r2SCAN+rVV10 run on ZrSeS in No. 11 finished: theoretical density = 4.59 g cm⁻³, energy above the convex hull of competing phases = 2 meV/atom, crystal binding energy relative to isolated atoms = 5.60 eV atom⁻¹
r²SCAN run on Ni2Au in P-3 finished: theoretical density = 13.46 g cm⁻³, energy above the convex hull of competing phases = 26 meV/atom, crystal binding energy relative to isolated atoms = 4.22 eV atom⁻¹, D(EF) = 0.88 per eV per atom
r²SCAN run on MnNb2N3 in No. 194 finished: theoretical density = 7.54 g cm⁻³, energy above the convex hull of competing phases = 29 meV/atom, crystal binding energy relative to isolated atoms = 6.14 eV atom⁻¹, D(EF) = 0.23 per eV per atom
r²SCAN run on Y5C3As in No. 55 finished: theoretical density = 5.17 g cm⁻³, crystal binding energy relative to isolated atoms = 5.87 eV atom⁻¹, D(EF) = 0.02 per eV per atom
r²SCAN run on MnCoB2 in No. 51 finished: theoretical density = 6.98 g cm⁻³, energy above the convex hull of competing phases = 69 meV/atom, crystal binding energy relative to isolated atoms = 5.39 eV atom⁻¹, D(EF) = 0.27 per eV per atom
r²SCAN run on PtGaAl in No. 129 finished: theoretical density = 9.37 g cm⁻³, energy above the convex hull of competing phases = 2 meV/atom, crystal binding energy relative to isolated atoms = 4.84 eV atom⁻¹, D(EF) = 0.35 per eV per atom
r2SCAN+U run on Cu24Fe2O15 in No. 5 finished: theoretical density = 5.75 g cm⁻³, energy above the convex hull of competing phases = 35 meV/atom
r2SCAN+rVV10 run on LaLuTe3 in No. 63 finished: theoretical density = 7.10 g cm⁻³, energy above the convex hull of competing phases = 0 meV/atom, crystal binding energy relative to isolated atoms = 4.99 eV atom⁻¹